{"formula": "SiO2 on Si0.5Ge0.5(001) strained to the silicon lattice", "case": "Si dangling bond (backed by two Si and one Ge, a model of the Pb1 centre) near the interface, 1.0 Å into the Si0.5Ge0.5 from interface 1, total charge 0, reaction: Si• + HCl → Si-Cl + H", "xc": "HISS", "remark": "one path at one site in one model; a route with other bond changes is lower; not checked against measurements", "transition-state energy, ETS, with the bare neutral dangling bond and HCl in the gas phase as the energy zero [eV]": 1.91}
{"formula": "Si₂Ge≡Ge• centre near the SiO2/relaxed Si0.75Ge0.25(001) interface", "case": "0.9 Å into the Si0.75Ge0.25 from interface 1, total charge 0, reaction: Ge• + HCl → Ge-Cl + H", "xc": "LC-ωPBE", "remark": "one path at one site in one model; the released atom ends up bonded, not free; an end point may not be fully relaxed; more than one step, with one saddle converged; not checked against measurements", "transition-state energy, ETS, with the bare neutral dangling bond and HCl in the gas phase as the energy zero [eV]": 1.56}
{"formula": "threefold-coordinated As with a dangling bond (bonded to three Ga) near the HfO2/GaAs(110) interface", "case": "1.2 Å into the GaAs from interface 2, the lower (110) face of GaAs against HfO2, total charge 0, reaction: among the atoms of As• + HCl, a step that breaks As-H, Hf-Cl and Hf-Cl and forms As-Cl, Hf-H and Hf-H", "xc": "LC-ωPBE", "remark": "one path at one site in one model; a more direct path may be much lower; not checked against measurements", "transition-state energy, ETS, with the bare neutral dangling bond and HCl in the gas phase as the energy zero [eV]": 2.44}